We ran r2SCAN+rVV10 on the (110) surface of Rb2CuBr2Cl2 (Cmce) (ending in Cl over Br) and found that its moment within spheres of topmost atoms (Cu) is 0.55 μB.
When the orthorhombic EuSn(010) surface (Cmcm, no. 63) (Eu-terminated, with Sn beneath) is calculated with DFT (r2SCAN), the moment within spheres of topmost atoms (Eu) is 6.94 μB.
We ran DFT (r2SCAN) on the (100) surface of Gd2US5 (Pnma) (ending in half a plane of S over U) and found that its moment within spheres of topmost atoms (U) is 1.88 μB and its moment within spheres of topmost atoms (Gd) is 6.98 μB.
We ran DFT (r2SCAN) on the tetragonal MnRuO$_4$(100) surface (I4$_1$md, no. 109) (O-terminated, with MnRuO$_2$ beneath) and found that its moment within spheres of topmost atoms (Ru) is 1.10 μB.
We ran DFT (r2SCAN) on the (100) surface of Rb3MnH5 (I4/mcm) (ending in Rb over 2 H) and found that its moment within spheres of topmost atoms (Mn) is 3.43 μB.
When the inverse Heusler Fe$_2$CoSi(100) surface (F-43m, no. 216) (terminated by a half-occupied layer of FeSi, with FeCo beneath) is calculated with DFT (r2SCAN), the moment within spheres of topmost atoms (Fe) is 3.07 μB and the moment within spheres of topmost atoms (Co) is 1.46 μB.
When the C16 Zr$_2$Fe(211) surface (Fe-terminated, with Zr beneath) is calculated with DFT (r2SCAN), the moment within spheres of topmost atoms (Fe) is 2.75 μB.
When the (110) face of monoclinic Na$_2$VO(P$_2$O$_7$) (P2$_1$/c, no. 14) (O-terminated, with O and O beneath) is calculated with r2SCAN+U, the moment within spheres of topmost atoms (V) is 0.71 μB.
When the epsilon-Fe$_2$N(10-10) surface (Fe$_2$N-terminated, with Fe$_2$N and Fe$_2$N beneath) is calculated with DFT (r2SCAN), the moment within spheres of topmost atoms (Fe) is 2.33 μB.
When the tetragonal Ba$_2$Cu$_3$O$_4$Cl$_2$(101) surface (I4/mmm, no. 139) (terminated by a half-occupied layer of Cu, with Ba beneath) is calculated with DFT (r2SCAN), the moment within spheres of topmost atoms (Cu) is 0.05 μB.
We ran DFT (r2SCAN) on the monoclinic YbCuW$_2$O$_8$(010) surface (P2/c, no. 13) (terminated by 4 O, with Yb beneath) and found that its moment within spheres of topmost atoms (Yb) is 0.63 μB.
We ran DFT (r2SCAN) on the orthorhombic MnSnSb(111) surface (Fmmm, no. 69) (Sb-terminated, with Mn beneath) and found that its moment within spheres of topmost atoms (Mn) is 4.14 μB.